Computed values

* SiHCl₃* on β-Ga₂O₃(010) fluorinated with 2.9 on-top and 8.7 bridging F per nm², undissociated, 0.73 molecules/nm²: r²SCAN+rVV10 (remark: the surface is metastable, as it has a lower form; at best metastable, as a reacted form is lower in r2SCAN+rVV10) net Bader charge of the adsorbate 0.27 e, E_vac(after adsorption) − E_vac(before adsorption) -0.44 eV
* SiHCH3 adsorbed on Si-terminated NiSi2(111): rev-vdW-DF2 net Bader charge of the adsorbate 0.24 e, adsorption-induced work function change at a coverage of one adsorbate per 1.15 nm² -0.32 eV, harmonic ν_max of the adsorbate 3029 1/cm
* SF₆ adsorbed at the bare (100) facet of MgO, undissociated, 0.71 molecules/nm²: r²SCAN+rVV10 net Bader charge of the adsorbate -0.05 e, E_vac(after adsorption) − E_vac(before adsorption) -0.12 eV
* Si₂ adsorbate on Rh(211): rev-vdW-DF2 (remark: an adsorbate's atoms are at most weakly bonded to each other) net Bader charge of the adsorbate 1.29 e, adsorption-induced work function change at a coverage of one adsorbate per 1.07 nm² 0.03 eV, harmonic ν_max of the adsorbate 290 1/cm
* CH₂NCHC(CH₂)O adsorbate on Cu(111): rev-vdW-DF2 net Bader charge of the adsorbate -0.87 e, adsorption-induced work function change at a coverage of one adsorbate per 0.9 nm² -0.45 eV, harmonic ν_max of the adsorbate 3099 1/cm
* W(CO)6 adsorbed on Si(100)-(2×1), with one Cl on each dimer atom, coverage 0.85 per nm², intact: r²SCAN+rVV10 net Bader charge of the adsorbate -0.03 e, E_vac(after adsorption) − E_vac(before adsorption) -0.02 eV
* atomic chlorine adsorbed on ruthenium (0001) with chlorine preadsorbed at 6.9 atoms/nm², simulation cell of 1.02 nm² in the surface plane: rev-vdW-DF2 net Bader charge of the adsorbate -0.42 e, work function shift upon adsorption -0.01 eV, harmonic ν_max of the adsorbate 251 1/cm
* acetone adsorbed on bare Cu2O(111), undissociated, 0.81 molecules/nm²: r²SCAN+rVV10 net Bader charge of the adsorbate 0.03 e, E_vac(after adsorption) − E_vac(before adsorption) -1.21 eV
* Mo(NH)(PF₃)₂ on Mo/N-terminated β-Mo₂N(001): rev-vdW-DF2 net Bader charge of the adsorbate -1.17 e, adsorption-induced work function change at a coverage of one adsorbate per 1.62 nm² 0.54 eV, harmonic ν_max of the adsorbate 3394 1/cm
* acetylacetone (enol) adsorbed on bare Mo(110), undissociated, 0.89 molecules/nm²: r²SCAN+rVV10 net Bader charge of the adsorbate -1.25 e, Δφ upon adsorption -0.95 eV
* RuO₃(OH) on Al-terminated RuAl(100): rev-vdW-DF2 net Bader charge of the adsorbate -3.20 e, adsorption-induced work function change at a coverage of one adsorbate per 1.07 nm² 1.33 eV, harmonic ν_max of the adsorbate 3666 1/cm
* Ta(NtBu)(NEt2)3 adsorbed on Si0.5Ge0.5(100)-(2×1), with one H on each dimer atom, coverage 0.41 per nm², intact: r²SCAN+rVV10 (remark: one random arrangement of the alloy) net Bader charge of the adsorbate -0.03 e, E_vac(after adsorption) − E_vac(before adsorption) -0.16 eV
* PF₂ adsorbate on Co(0001): rev-vdW-DF2 net Bader charge of the adsorbate -0.20 e, adsorption-induced work function change at a coverage of one adsorbate per 0.85 nm² 0.28 eV, harmonic ν_max of the adsorbate 782 1/cm
* Ta(NtBu)(NEt2)3 adsorbed on TiN(111), with a full layer of O in the places of the next N, undissociated, 0.68 molecules/nm²: r²SCAN+rVV10 (remark: an idealized termination; a bond of the surface opens) net Bader charge of the adsorbate 0.28 e, Δφ upon adsorption -1.96 eV
* AlCl₃ adsorbed on monolayer WS₂ (freestanding), undissociated, 0.72 molecules/nm²: r²SCAN+rVV10 net Bader charge of the adsorbate 0.01 e, E_vac(after adsorption) − E_vac(before adsorption) 0.69 eV
* Cu(dmap)2 adsorbed on Al-terminated θ-CuAl2(001) precovered with 5.5 CH3 per nm², 1.83 nm² cell, dmap: 1-dimethylamino-2-propoxide: rev-vdW-DF2 (remark: the surface itself rearranges; the layer rearranges into a higher form than its reference, and a lower one may exist) net Bader charge of the adsorbate -2.19 e, work function shift upon adsorption -0.96 eV, harmonic ν_max of the adsorbate 3061 1/cm
* hexafluoroacetylacetone (enol) adsorbed on 4H-SiC(0001), with one H on each top Si atom, undissociated, 1.02 molecules/nm²: r²SCAN+rVV10 net Bader charge of the adsorbate -0.04 e, E_vac(after adsorption) − E_vac(before adsorption) 0.05 eV
* acetylacetone (enol) adsorbed on bare C54-TiSi2(001), coverage 0.64 per nm², intact: r²SCAN+rVV10 (remark: the thin slab distorts; the surface is metastable, as it has a lower form) net Bader charge of the adsorbate -1.35 e, Δφ upon adsorption -0.43 eV
* CoH(PF₃) adsorbate on the Al/Co-terminated CoAl(110) facet: rev-vdW-DF2 (remark: a ligand is bound by another atom than usual; the program warned about an electronic state; some starts fell apart, so it may be short-lived) net Bader charge of the adsorbate -0.84 e, adsorption-induced work function change at a coverage of one adsorbate per 0.91 nm² -0.11 eV, harmonic ν_max of the adsorbate 1480 1/cm
* SF₄ on hydroxylated α-quartz SiO₂(0001) with 9.7 geminal (Q2) silanols per nm², undissociated, 0.70 molecules/nm²: r²SCAN+rVV10 net Bader charge of the adsorbate -0.02 e, E_vac(after adsorption) − E_vac(before adsorption) 0.03 eV
* NH₃/β-Si₃N₄(10-10) adsorption system, bare surface, undissociated, 0.76 molecules/nm²: r²SCAN+rVV10 net Bader charge of the adsorbate 0.06 e, E_vac(after adsorption) − E_vac(before adsorption) -1.37 eV
* CH3CH2C adsorbed on Si-terminated ZrSi2(021) (axes c < a < b): rev-vdW-DF2 net Bader charge of the adsorbate -1.70 e, adsorption-induced work function change at a coverage of one adsorbate per 0.92 nm² -0.45 eV, harmonic ν_max of the adsorbate 3002 1/cm
* W(CH3)2 adsorbed on Si-terminated tetragonal WSi2(112): rev-vdW-DF2 (remark: some starts fell apart, so it may be short-lived) net Bader charge of the adsorbate -1.30 e, adsorption-induced work function change at a coverage of one adsorbate per 1.24 nm² -0.67 eV, harmonic ν_max of the adsorbate 3039 1/cm
* SO₂ on the bare (101) surface of anatase TiO₂, undissociated, 0.86 molecules/nm²: r²SCAN+rVV10 net Bader charge of the adsorbate -0.09 e, E_vac(after adsorption) − E_vac(before adsorption) 0.09 eV